Simulation summary

- a-InGaZnO4, O atom (bonded to 2 In, 1 Ga and 1 Zn; to 3 In and 1 Ga without the defect; 2.83 Å from the defect) at an O vacancy holding one H (charge -1; as H on metal; the missing O was bonded to 2 In and 1 Zn; nearest metals In at 1.9 Å, Zn at 2.2 Å, In at 2.2 Å, Ga at 3.3 Å and Ga at 3.6 Å): r²SCAN (remark: not checked against measurements; a learned potential made the glass; it may ionize in a larger cell; metals trap two of the electrons, and in HSE06 such forms are almost never as stable as charge +1; includes a lasting rearrangement of the glass; without the cell's charged background, about 0.2 eV higher per unit of positive charge; with the core hole its sign may differ) O 1s binding energy shift in the initial-state approximation, relative to the O mean in the pristine film 0.07 eV, initial-state O 1s core-level binding energy shift relative to the same atom in the defect-free structure -0.05 eV